Computed values

Task: estimate the DFT-r2SCAN result for zinc on the aluminum site (Zn$_\text{Al}$) (next to 4 Sb) in In$_{4}$Al$_{2}$P$_{3}$Sb$_{3}$ [P3m1] (1-in-6 replacement).
Answer: calculated gap between filled and empty levels 0.000 eV